Within r2SCAN meta-GGA, KNiIO6 in P312 (remark: signs depend on the cell's orientation) is found to have a linear electrooptic coefficient r22 (electronic only) of -1.76 pm/V and a linear electrooptic coefficient r41 (electronic only) of 0.00 pm/V.

Ca$_2$CuZn$_2$P$_3$ in P6$_3$/mmc was studied in r2SCAN meta-GGA, where its percent change in lattice parameter a per 1% change in volume equals 0.28 and its axial strain ε$_c$ (%) at a volume strain of 1% equals 0.45.

LuNbO$_4$ in P2/c was studied in r2SCAN meta-GGA, where its formation enthalpy equals -3.42 eV atom⁻¹.

MgTaN$_2$ in I4$_1$/amd was studied in r2SCAN meta-GGA, where its percent change in lattice parameter a per 1% change in volume equals 0.29 and its axial strain ε$_c$ (%) at a volume strain of 1% equals 0.43.

Holes in HoAuGe in P63mc was studied in r²SCAN+SOC (remark: The undoped crystal's own electrons and holes change the coefficient by 10 μV/K or more up to 10²⁰ per cm³ at 300 K, up to 10²⁰ at 600 K and up to 10²⁰ at 900 K, and the second set's often at heavier doping and lower temperature too. Those values, of which some even have their sign reversed, hang on the overlap, and on giving electrons and holes the same relaxation time. r2SCAN can close a real gap. In the DFT code and without spin-orbit coupling, HSE06 gives these bands no gap), where its (PF/τ)_max (300 K) equals 1.8 ×10¹⁰ W/(m K² s), its (PF/τ)_max (600 K) equals 7.3 ×10¹⁰ W/(m K² s) and its (PF/τ)_max (900 K) equals 15 ×10¹⁰ W/(m K² s).

Within r2SCAN meta-GGA, IrN$_2$ in P2$_1$/c (for T = 600 K) is found to have a frequency at which the normalised accumulated lattice thermal conductivity reaches 50% of 122 cm-1 and a frequency at which the normalised accumulated lattice thermal conductivity reaches 90% of 227 cm-1.

Within r2SCAN meta-GGA, CdSb-type ZnSb is found to have an isochoric specific heat capacity (298 K) of 0.258 kJ/(kg K).

Within r²SCAN+U+rVV10, MoO$_2$ in R3m (for T = 600 K) is found to have a 3rd-order/2nd-order force ratio in percent for thermal displacements with classical statistics of 14, a percentage share of four-phonon interactions in the scattering of heat-conducting phonons of 4 and a tunnelling contribution as a percentage of thermal conductivity of 0.00.

Within r²SCAN+SOC, holes in ThCN in C2/m is found to have a Seebeck coefficient at 600 K and a carrier concentration of 1e+18 cm⁻³ of 685 μV K⁻¹, a Seebeck coefficient at 600 K and a carrier concentration of 1e+19 cm⁻³ of 487 μV K⁻¹, a Seebeck coefficient at 600 K and a carrier concentration of 1e+20 cm⁻³ of 289 μV K⁻¹ and a Seebeck coefficient at 600 K and a carrier concentration of 1e+21 cm⁻³ of 98 μV K⁻¹.

Within r²SCAN+U and HSE06, CrNbO4 in I41md (remark: signs depend on the cell's orientation) is found to have a piezoelectric constant d15 of -12.8 pC/N, a piezoelectric constant d31 of 1.1 pC/N and a piezoelectric constant d33 of -2.4 pC/N.

Holes in Sr3Al2WO9 in P-3m1 was studied in HSE06+SOC, where its Seebeck coefficient at 600 K and a carrier concentration of 1e+18 cm⁻³ equals 754 μV K⁻¹, its Seebeck coefficient at 600 K and a carrier concentration of 1e+19 cm⁻³ equals 557 μV K⁻¹, its Seebeck coefficient at 600 K and a carrier concentration of 1e+20 cm⁻³ equals 364 μV K⁻¹ and its Seebeck coefficient at 600 K and a carrier concentration of 1e+21 cm⁻³ equals 198 μV K⁻¹.

ScCuSi in P$\bar{6}$2m was studied in r2SCAN meta-GGA, where its root-mean-square displacement of scandium along the c axis at 298 K equals 0.070 Å, its 298 K rms displacement ⟨u_⊥c²⟩^(1/2) of scandium atoms equals 0.073 Å, its root-mean-square displacement of copper along the c axis at 298 K equals 0.089 Å, its 298 K rms displacement ⟨u_⊥c²⟩^(1/2) of copper atoms equals 0.079 Å, its root-mean-square displacement of silicon along the c axis at 298 K equals 0.066 Å and its 298 K rms displacement ⟨u_⊥c²⟩^(1/2) of silicon atoms equals 0.074 Å.

Within r2SCAN meta-GGA, ordered MgHf$_{0.5}$Zr$_{0.5}$N$_2$ in P2/m is found to have a Mg root mean square displacement (1D RMSD) at 298 K of 0.074 Å, a Hf root mean square displacement (1D RMSD) at 298 K of 0.055 Å, a Zr root mean square displacement (1D RMSD) at 298 K of 0.056 Å and a N root mean square displacement (1D RMSD) at 298 K of 0.061 Å.

Ba7Ti2Nb4O21 in R-3m was studied in r2SCAN meta-GGA, where its highest polar longitudinal optical phonon frequency equals 857 cm-1.

ordered AgIn$_{0.5}$Ga$_{0.5}$TeSe in C2 was studied in r²SCAN+rVV10 and r²SCAN, where its maximum longitudinal piezoelectric coefficient e$_{33}$* equals 0.20 C/m2, its maximum d$_{33}$ over all directions equals 5.2 pC/N, its highest shear-mode piezoelectric charge coefficient equals 12.5 pC/N, its absolute value of the hydrostatic piezoelectric charge coefficient equals 0.3 pC/N, its effective g$_{33}$ along the optimum direction equals 49.1 mV m/N and its (k_t²)_max equals 0.5 %.

MgNb$_3$Ru$_4$ in I4/mmm was studied in r2SCAN meta-GGA, where its ρ$_a$(300 K) equals 42 uOhm cm and its electrical resistivity along the c axis at 300 K equals 74 uOhm cm.

Within r²SCAN+SOC, electrons in PbPdF4 in I4/mcm (remark: The undoped crystal's own electrons and holes change the coefficient by 10 μV/K or more up to 10¹⁸ per cm³ at 900 K, and the second set's often at heavier doping and lower temperature too. Those values hang on the gap, and on giving electrons and holes the same relaxation time. r2SCAN usually makes a gap too narrow. HSE06 gives these bands a gap of 2.87 eV) is found to have a maximum PF/τ at 300 K with a Seebeck coefficient of at least 100 μV/K in magnitude of 4.5 ×10¹⁰ W/(m K² s).

Ba$_2$CaCrO$_6$ in Fm$\bar{3}$m was studied in r2SCAN meta-GGA, where its mean force-constant self-term for Ba equals 84 N/m, its mean force-constant self-term for Ca equals 177 N/m, its mean force-constant self-term for Cr equals 317 N/m and its mean force-constant self-term for O equals 155 N/m.

Within r²SCAN+SOC, mobile holes (h⁺) in Ba$_2$Ge in Pnma (remark: The undoped crystal's own electrons and holes change the coefficient by 10 μV/K or more up to 10¹⁸ per cm³ at 300 K, up to 10¹⁹ at 600 K and up to 10²⁰ at 900 K, and the second set's often at heavier doping and lower temperature too. Those values, of which some even have their sign reversed, hang on the gap, and on giving electrons and holes the same relaxation time. r2SCAN usually makes a gap too narrow. HSE06 gives these bands a gap of 0.33 eV) is found to have a maximum PF/τ at 300 K with a Seebeck coefficient of at least 100 μV/K in magnitude of 4.0 ×10¹⁰ W/(m K² s).

Within r2SCAN meta-GGA, YWB4 in Pbam (at 300 K) is found to have a lattice thermal conductivity (k$_L$) of 41 W/mK, a lattice thermal conductivity without isotope scattering of 44 W/mK, a κ$_L$ at 100 nm grain size of 13 W/mK, a lattice thermal diffusivity α$_L$ of 16 mm²/s, a volumetric specific heat at constant volume of 2.56 MJ/(m³ K) and a heat-capacity-weighted mean anharmonic linewidth relative to frequency (%) of 0.37.

Sc$_3$InS$_6$ in R3 (for T = 300 K) was studied in r2SCAN meta-GGA, where its lattice thermal conductivity (k$_L$) equals 2.9 W/mK, its lattice thermal conductivity without isotope scattering equals 2.9 W/mK, its κ$_L$ at 100 nm grain size equals 1.9 W/mK, its lattice thermal diffusivity α$_L$ equals 1.6 mm²/s, its volumetric specific heat at constant volume equals 1.75 MJ/(m³ K) and its heat-capacity-weighted mean anharmonic linewidth relative to frequency (%) equals 2.3.

Within r2SCAN meta-GGA, PdAlCr$_4$S$_8$ in I$\bar{4}$m2 is found to have a mean force-constant self-term for Pd of 114 N/m, a mean force-constant self-term for Al of 167 N/m, a mean force-constant self-term for Cr of 185 N/m and a mean force-constant self-term for S of 163 N/m.

Within r2SCAN meta-GGA, ordered Hf$_{0.25}$Zr$_{0.75}$O$_2$ in P$\bar{1}$ is found to have a Raman shift of the strongest line of 474 cm-1, an area fraction of the most intense Raman line in per cent of 16, a scattering efficiency per unit path length and solid angle of the strongest Raman peak of 120 ×10⁻⁹ per cm per sr, a Raman efficiency summed over all modes of 770 ×10⁻⁹ per cm per sr and an average ion-clamped dielectric constant of 4.78.

Holes in In2TeSe2 in C2/m was studied in HSE06+SOC, where its Seebeck coefficient at 600 K and a carrier concentration of 1e+18 cm⁻³ equals 584 μV K⁻¹, its Seebeck coefficient at 600 K and a carrier concentration of 1e+19 cm⁻³ equals 386 μV K⁻¹, its Seebeck coefficient at 600 K and a carrier concentration of 1e+20 cm⁻³ equals 186 μV K⁻¹ and its Seebeck coefficient at 600 K and a carrier concentration of 1e+21 cm⁻³ equals 19 μV K⁻¹.